Computed values

At the r2SCAN meta-GGA level, a Zn atom (bonded to 4 O; 2.67 Å from the defect) at interstitial H (charge -1; as a hydroxyl; nearest metals Zn at 2.5 Å, Zn at 2.6 Å, Zn at 2.7 Å, Zn at 2.7 Å and In at 2.9 Å) in amorphous In-Zn oxide (In:Zn = 1:3) (remark: not checked against measurements; a learned potential made the glass; it may ionize in a larger cell; metals trap two of the electrons, and in HSE06 such forms are almost never as stable as charge +1; includes a lasting rearrangement of the glass; without the cell's charged background, about 0.2 eV higher per unit of positive charge; with the core hole its sign may differ) shows an initial-state zinc 1s core-electron binding energy minus its mean value in the film without defects of -0.36 eV and a Zn 1s binding energy shift in the initial-state approximation, relative to the same atom without the defect of 0.11 eV. According to r2SCAN meta-GGA, a Zn atom (neighbours O at 1.94, 1.95 and 1.97 Å; H at 1.69 Å; nearest metal Zn at 2.88 Å; 1.69 Å from the defect) at an O vacancy holding one H (charge +1; as H on metal; the missing O was bonded to 2 In and 2 Zn; nearest metals Zn at 2.0 Å, In at 2.1 Å, Zn at 2.1 Å, In at 2.5 Å and Zn at 2.9 Å) in amorphous ternary oxide containing indium and zinc in a mole ratio of 1 to 2 (remark: not checked against measurements; a learned potential made the glass; without the cell's charged background, about 0.2 eV higher per unit of positive charge; with the core hole its sign may differ) has an initial-state zinc 1s core-electron binding energy minus its mean value in the film without defects of 0.63 eV and a Zn 1s binding energy shift in the initial-state approximation, relative to the same atom without the defect of 0.62 eV. At the r2SCAN meta-GGA level, a Zn atom (bonded to 4 O; 3.84 Å from the defect) at an O vacancy (charge +2; the missing O was bonded to 2 Ga and 2 Zn; nearest metals Ga at 1.8 Å, Ga at 2.0 Å, Zn at 2.1 Å, Zn at 2.6 Å and Zn at 3.4 Å) in amorphous ternary oxide containing gallium and zinc in a mole ratio of 1 to 1 (remark: not checked against measurements; a learned potential made the glass; without the cell's charged background, about 0.2 eV higher per unit of positive charge; with the core hole its sign may differ) shows an initial-state zinc 1s core-electron binding energy minus its mean value in the film without defects of 0.22 eV and a Zn 1s binding energy shift in the initial-state approximation, relative to the same atom without the defect of 0.18 eV. According to r2SCAN meta-GGA, a Zn atom (neighbours O at 1.85, 1.90 and 1.95 Å; nearest metal Zn at 2.87 Å; 2.6 Å from the defect) at an O vacancy (charge +2; the missing O was bonded to 2 Ga and 2 Zn; nearest metals Zn at 2.1 Å, Ga at 2.2 Å, Ga at 2.5 Å, Zn at 2.6 Å and Zn at 3.1 Å) in amorphous Ga-Zn oxide (Ga:Zn = 1:2) (remark: not checked against measurements; a learned potential made the glass; includes a lasting rearrangement of the glass; without the cell's charged background, about 0.2 eV higher per unit of positive charge; with the core hole its sign may differ) has an initial-state zinc 1s core-electron binding energy minus its mean value in the film without defects of 0.81 eV and a Zn 1s binding energy shift in the initial-state approximation, relative to the same atom without the defect of 0.75 eV. According to r2SCAN meta-GGA, a Zn atom (bonded to 4 O; 3.51 Å from the defect) at an O vacancy holding two H (charge 0; as two H on metals; the missing O was bonded to 4 Zn; nearest metals Zn at 1.6 Å, Zn at 2.1 Å, Zn at 2.1 Å, Zn at 2.7 Å and Zn at 3.5 Å) in amorphous ternary oxide containing gallium and zinc in a mole ratio of 1 to 5 (remark: not checked against measurements; a learned potential made the glass; includes a lasting rearrangement of the glass; with the core hole its sign may differ) has an initial-state zinc 1s core-electron binding energy minus its mean value in the film without defects of 0.06 eV and a Zn 1s binding energy shift in the initial-state approximation, relative to the same atom without the defect of 0.08 eV.